Computed values

Ni replacing Li (NiLi) in a sheet of LiH2N (Ni doping level: 12.5%) was studied in v2-sregTM (remark: doubtful: the cells may differ in a second way, such as a distortion that only some of them made, so their differences needn't come from the stated change), where its valence band maximum below the vacuum level equals 3.14 eV.
The (010) facet of LiMnF4 (P21/c, #14) (4.6 Å thick film) was studied in HSE06, where its valence band maximum below the vacuum level equals 9.53 eV.
The (11-20) facet of Ga2Al3As2Sb3 (R3m, #160) (8.4 Å thick film) was studied in r2SCAN, where its valence band maximum below the vacuum level equals 5.13 eV.
The (11-20) facet of 2H-YCuO2 (7.0 Å thick film) was studied in r2SCAN, where its valence band maximum below the vacuum level equals 4.01 eV.
The (10-10) facet of Fr2ThI6 (P-3m1, #164) (14.5 Å thick film) was studied in HISS, where its valence band maximum below the vacuum level equals 6.59 eV.
Within PBEsol, the (010) facet of Hg3SSe2 (Cc, #9) (12.8 Å thick film) is found to have a valence band maximum below the vacuum level of 5.31 eV.
Within LDA, the (100) surface of InPS2Se2 (C2) (5.9 Å film) is found to have a valence band maximum below the vacuum level of 5.57 eV.
Within PBEsol, a neutral vacancy on the Cl sublattice (VCl) in a sheet of PdCl2 (36-atom supercell) is found to have a valence band maximum below the vacuum level of 5.78 eV.
The (100) facet of SrSnS2 (Pmn21, #31) (10.4 Å thick film) was studied in HSE06, where its valence band maximum below the vacuum level equals 4.07 eV.
The (110) facet of B1 SrS (10.6 Å thick film) was studied in PBEsol, where its valence band maximum below the vacuum level equals 4.03 eV.
Within PBEsol, the (11-20) surface of Ge2STe (R3m) (6.0 Å film) is found to have a valence band maximum below the vacuum level of 4.75 eV.
The (100) facet of PbClI (P4/nmm, #129) (11.8 Å thick film) was studied in HSE06, where its valence band maximum below the vacuum level equals 7.33 eV.
Within LAK, the (100) facet of Pb4AsI5 (C2/m, #12) (9.6 Å thick film) is found to have a valence band maximum below the vacuum level of 5.10 eV.
Within optB86b-vdW, an ultrathin sheet of SnB2O3F2 (P31m, #157) (1L nanosheet) (remark: doubtful) is found to have a valence band maximum below the vacuum level of 10.56 eV.
The (110) surface of Ca2Ta2O7 (C2/m) (16.3 Å film) was studied in r2SCAN, where its valence band maximum below the vacuum level equals 6.85 eV.
An ultrathin sheet of PtSSe (Cm, #8) (2-layer) was studied in HISS+SOC (remark: doubtful: this k-mesh is coarse for a metal), where its valence band maximum below the vacuum level equals 5.84 eV.